Within r2SCAN+rVV10, MgHg2Se3 in Imm2 is found to have a K0 of 52 GPa.
hexagonal Hf5BSb3 in P63/mcm was studied in r2SCAN meta-GGA, where its K0 equals 132 GPa.
CsHfTa16Bi2 in P4mm was studied in r2SCAN+rVV10, where its K0 equals 122 GPa.
Within r2SCAN meta-GGA, triclinic Lu3Mg2GaGe2O12 in P1 is found to have a K0 of 195 GPa.
monoclinic lead lutetium yttrium oxide (Pb2Lu11Y11O36) in Pm was studied in r2SCAN meta-GGA, where its K0 equals 140 GPa.
Within r2SCAN+U+rVV10, monoclinic zinc molybdate is found to have a K0 of 159 GPa.
Within r2SCAN meta-GGA, rhombohedral RuV(BO3)2 in R-3 is found to have a K0 of 214 GPa.
hexagonal WSi2N4 in P63/mmc was studied in r2SCAN+rVV10, where its K0 equals 141 GPa.